Calculated properties

Compound & Space group & Case & Theory & Remark & Result \\
\hline
monoclinic HfO2 & P21/c & Sr on Hf's site next to interstitial H, net spin 1 μB at charge -2 and 0 μB at charge -3 & DD-r²SCAN & one charge is never the lowest (negative U); the pair isn't bound at some charges; one vibration describes it poorly; the host also self-traps holes; from an extrapolated curve; such barriers missed their lab check, and real ones can be far lower & classical thermal barrier for hole capture from the 1D configuration-coordinate model, starting charge state -3 0.92 eV \\
beta-N₄Si₃ & P6₃/m, #176 & V(N)–Si(N) pair, 3-fold Si-coordinated N site (mean distance 1.73 Å) and 3-fold Si-coordinated N site (mean distance 1.74 Å), total magnetic moment 1 μB for q = +1 and 0 μB for q = 0, metastable configuration for q = +1 & HSE06 & such barriers missed their lab check, and real ones can be far lower & classical thermal barrier for hole capture from the 1D configuration-coordinate model, starting charge state 0 0.21 eV; hole capture barrier from Marcus theory (initial charge state 0) 0.08 eV \\
corundum (Al₂O₃) & - & Ru(Al) center, total magnetic moment 3 μB for q = +2 and 2 μB for q = +1 & HISS & such barriers missed their lab check, and real ones can be far lower & classical thermal barrier for hole capture from the 1D configuration-coordinate model, starting charge state +1 0.09 eV; hole capture barrier from Marcus theory (initial charge state +1) 0.08 eV \\
monoclinic GaInO₄Zn & P2/m, #10 & V(O)–Sn(Ga) pair, cation-ordered model, O sublattice site surrounded by 1 Ga + 3 In at 2.15 Å on average, spin moment 0 μB at charge +3 and 1 μB at charge +2, higher-energy local minimum at charge +2 & HSE06 & one charge is never the lowest (negative U); the pair isn't bound at some charges; one vibration describes it poorly; from an extrapolated curve; such barriers missed their lab check, and real ones can be far lower & classical electron-capture energy barrier from the crossing of the configuration-coordinate curves, initial charge +3 0.02 eV; non-radiative electron-capture barrier by Marcus theory, starting from charge state +3 0.00 eV; hole capture barrier from Marcus theory (initial charge state +2) 0.01 eV \\
4H-SiC & P63mc & Rh on Si's site, on the hexagonal site of Si, net spin 1 μB at charge 0 and 2 μB at charge -1 & HSE06 & from an extrapolated curve; such barriers missed their lab check, and real ones can be far lower & classical electron-capture energy barrier from the crossing of the configuration-coordinate curves, initial charge 0 0.36 eV \\
beta-Ga2O3 & C2/m & vacancy of O, on the O site with 3 Ga neighbours at a mean 1.91 Å, net spin 0 μB at charge +2 and 1 μB at charge +1, in a metastable form at charge +2 & DD-r²SCAN & one charge is never the lowest (negative U); one vibration describes it poorly; the host also self-traps holes; such barriers missed their lab check, and real ones can be far lower & classical thermal barrier for hole capture from the 1D configuration-coordinate model, starting charge state +1 0.96 eV \\
wurtzite GaN & P63mc & Cu on Ga's site, net spin 2 μB at charge 0 and 1 μB at charge -1 & HISS & the carrier changes its orbital on the way; such barriers missed their lab check, and real ones can be far lower & classical electron-capture energy barrier from the crossing of the configuration-coordinate curves, initial charge 0 1.59 eV; non-radiative electron-capture barrier by Marcus theory, starting from charge state 0 2.16 eV; hole capture barrier from Marcus theory (initial charge state -1) 0.09 eV \\
α-quartz O₂Si & P3₂21, #154 & Oᵢ–Hᵢ pair, total spin moment of 0 μB in the +1 charge state and 1 μB in the 0 charge state, with a metastable structure in the 0 charge state & HISS & a lower electronic state was found; one vibration describes it poorly; such barriers missed their lab check, and real ones can be far lower & classical electron-capture energy barrier from the crossing of the configuration-coordinate curves, initial charge +1 0.01 eV; non-radiative electron-capture barrier by Marcus theory, starting from charge state +1 0.08 eV; classical thermal barrier for hole capture from the 1D configuration-coordinate model, starting charge state 0 0.30 eV; hole capture barrier from Marcus theory (initial charge state 0) 0.19 eV \\